{"formula": "BiAs7O12", "sg": "P1", "xc": "DD-r²SCANH", "calculated band gap [eV]": 4.3}
{"formula": "C7H3IN4", "sg": "P21", "case": "at 1.5 GPa", "xc": "LDA", "remark": "doubtful", "hole mass (harmonic mean over directions) [m_e]": 1.721}
{"formula": "trigonal ordered Pb2ZnSe2.5Te0.5", "sg": "P-3m1, trigonal", "xc": "r²SCAN+SOC", "volume [Å³ per atom]": 26}
{"formula": "rhombohedral CTaTi", "sg": "R3m, rhombohedral", "xc": "SevenNet-l3i5 (machine-learned potential)", "shear modulus (Hill average) [GPa]": 63.41, "Young's modulus (Hill average) [GPa]": 168.6, "elastic constant C11 [GPa]": 268.7, "elastic constant C12 [GPa]": 133.2, "elastic constant C13 [GPa]": 111.1, "elastic constant C33 [GPa]": 238.7}
{"formula": "orthorhombic ordered HfGa0.75Al0.25", "sg": "Pmm2, orthorhombic", "xc": "optB86b-vdW", "remark": "doubtful: it includes the strain energy of another functional's geometry", "formation energy [eV per atom]": -0.5}
{"formula": "tetragonal Cl2O", "sg": "I41/amd, tetragonal", "case": "at p = 0.5 GPa", "xc": "EV93", "mean electron effective mass [electron masses]": 1.17}
{"formula": "Ba2LaSbO6", "sg": "Fm-3m", "xc": "HSE06", "mean electron effective mass [electron masses]": 0.42}
{"formula": "rhombohedral ordered PbS0.4Se0.4Te0.2", "sg": "R3m, rhombohedral", "xc": "PET-OMat-S (machine-learned potential)", "remark": "without LO-TO splitting", "highest zone-center phonon frequency [cm⁻¹]": 209}